First-principles data

Compound; Symmetry; Method; Remark; Result
Ti2VAu; Ama2; r2SCAN meta-GGA; -; magnetic moment 0.0 μB per atom
HfZr2AgN; P4/mmm, No. 123; r2SCAN meta-GGA; -; "electrons per atom (filled shells, N 2p) 4.1; band centre from the Fermi level (filled shells, N 2p) -5.31 eV"
ZnMoF5; P21/c; r2SCAN+U; -; "electron mass (at 6° from the normal to the ab plane) 0.70 m_e; electron mass (across that direction) 0.57 m_e"
Mo2MnFe5B2; P4/mbm, No. 127; r2SCAN meta-GGA; -; "electrons per atom (filled shells, B 2p) 2.8; band centre from the Fermi level (filled shells, B 2p) -4.32 eV"
Pb2PtO6; Pnnm, No. 58; HSE06 hybrid DFT; -; "calculated least direct gap 1.17 eV; calculated band gap with spin-orbit coupling 0.92 eV; calculated least direct gap with spin-orbit coupling 1.15 eV"
CrB6H16; P-1, No. 2; r2SCAN+rVV10; -; "effective density of valence states at 300 K 5.3e+20 per cm³; distance to the next valence band of its spin 1.06 eV; distance to the valence top of the other spin 2.36 eV"
Sc4MgRh2Pd; R-3m; r2SCAN meta-GGA; -; "shear modulus 38.5 GPa; Young's modulus 103 GPa; Poisson ratio 0.34; density 5.95 g/cm³; hydrostatic bulk modulus 110 GPa; universal anisotropy index 0.00"
Sr4Y2Fe6O15; Fmm2, No. 42; r2SCAN+U; -; "largest spin moment within a sphere 3.70 μB; mean spin splitting in the top 1 eV of filled states 0.002 eV; mean spin splitting in the bottom 1 eV of empty states 0.016 eV; best other order less best altermagnet -19 meV per magnetic atom"
EuGe2-type calcium disilicide; -; r2SCAN meta-GGA; -; "daylight through a 10 nm film 26 %; width of hyperbolic range 0.04 eV; mean interband ε2 from 800 to 2500 nm 3.0"
C4H16In2N2Sb2Se7; C2/c, No. 15; r2SCAN+rVV10; -; "electrons per atom (filled shells, In 5p) 1.4; band centre from the valence band top (filled shells, In 5p) -3.77 eV; electrons per atom (filled shells, Sb 5s) 1.8; band centre from the valence band top (filled shells, Sb 5s) -7.99 eV; electrons per atom (filled shells, Sb 5p) 2.4; band centre from the valence band top (filled shells, Sb 5p) -2.75 eV"
Hf2SnB; R-3m; r2SCAN meta-GGA; -; volume 19 Å³ per atom
Cs2Li2BaBr6; C2/m, No. 12; r2SCAN+rVV10; -; formation energy -2.0 eV per atom
Y2MoCrC3; Cm, No. 8; r2SCAN + SOC; -; "magnetic anisotropy constant 0.14 MJ/m³; magnetic anisotropy energy 0.086 meV per magnetic atom; spin magnetisation 0.11 T"
Zr2Co; C2/m, No. 12; r2SCAN meta-GGA; -; resistivity times mean free path along worst axis 22.7 ×10⁻¹⁶ Ω m²
La2CrIr3P4; P-4m2; r2SCAN meta-GGA; metallic, and in good metals electrons carry most of the heat; "bulk over shear modulus 1.93; longitudinal sound speed 5.16 km/s; transverse sound speed 2.86 km/s; mean sound speed 3.18 km/s; Debye temperature 367 K; minimum lattice thermal conductivity 0.91 W/(m K)"
TaWNi6; Pmm2; r2SCAN meta-GGA; -; "elastic constant (C11) 442 GPa; elastic constant (C12) 144 GPa; elastic constant (C13) 174 GPa; elastic constant (C22) 449 GPa; elastic constant (C23) 184 GPa; elastic constant (C33) 426 GPa"